DFT results

CuAu-type In0.5Ga0.5As, gallium–arsenic divacancy (VGa–VAs), In and Ga in alternate (001) planes (the real alloy is mostly random), charge 0, atom: As with 1 Ga at 2.43 Å and 2 In at 2.58 to 2.59 Å, 2.2 Å from the defect
functional: HSE06 ΔSCF on r2SCAN geometries
remark: such values missed their lab check; one k-point can split like atoms by about 0.3 eV
As 3d XPS chemical shift relative to the defect-free host: -0.69 eV

zinc-blende gallium arsenide (space group F-43m), tungsten interstitial (W_i), charge 0, atom: As with 4 Ga at 2.44 to 2.50 Å and 1 W at 2.85 Å, 2.9 Å from the defect
functional: PBEsol ΔSCF on r2SCAN geometries
remark: such values missed their lab check; one k-point can split like atoms by about 0.3 eV
As 3d XPS chemical shift relative to the defect-free host: -0.05 eV

diamond cubic silicon (space group Fd-3m), boron–arsenic defect pair (BSi–AsSi), charge 0, atom: As with 1 B at 2.19 Å and 3 Si at 2.44 Å, part of the defect
functional: r2SCAN ΔSCF
remark: such values missed their lab check; one k-point can split like atoms by about 0.3 eV
As 3d core-level shift with respect to As_Si in the +1 charge state: -0.38 eV
initial-state term of ΔEB(As 3d) (reference: As on the Si site, defect charge +1): -0.37 eV
final-state contribution to the As 3d core-level shift relative to As on the Si site in charge state +1: -0.01 eV

alpha-quartz silica, germanium–arsenic defect pair (GeSi–AsSi), charge -1, atom: As with 4 O at 1.80 to 1.98 Å, part of the defect
functional: r2SCAN ΔSCF
remark: such values missed their lab check
As 3d core-level shift with respect to As_Si in the +1 charge state: -4.87 eV
initial-state term of ΔEB(As 3d) (reference: As on the Si site, defect charge +1): -5.10 eV
final-state contribution to the As 3d core-level shift relative to As on the Si site in charge state +1: 0.23 eV